Calculated properties

crystal  space group  system  theory  remark  result
cubic cobalt triantimonide  Im-3, no. 204  (110)-oriented surface, without spin polarization  r2SCAN  may be polar  surface energy 0.98 J/m2
AlSbO4  Cmmm  -  derived from r2SCAN, and from the RPA on the lowest face (on RPBE's orbitals, with r2SCAN's relaxation)  -  Griffith toughness by the RPA 0.743 MPa √m
cubic InNi4Ce  F-43m, no. 216  -  r2SCAN  -  bulk modulus 147 GPa
PbSnTe2  P4/mmm  interstitial H  the study of a defect (r2SCAN+rVV10, against HSE06's band edges)  -  defect's formation energy in mid-gap, under the growth that favours it 1.34 eV
cubic SiAs4Se8  F-43m, no. 216  -  r2SCAN+rVV10  -  density 4.91 g/cm³; energy above competing phases 49 meV/atom; cohesive energy 3.15 eV/atom
monoclinic Ba7CrO16  Cm, no. 8  -  PBE0  -  density 5.19 g/cm³; energy above competing phases 263 meV/atom
La31Cr  Pm-3m  -  r2SCAN  -  largest atomic moment 4.56 μB; magnetisation 0.00 T; size of the spin polarisation at Fermi level 0.00 %; lead of parallel spins over the best other order -474 meV per magnetic atom
ErBiO3  Ibca  -  r2SCAN+rVV10  -  energy of formation -2.60 eV/atom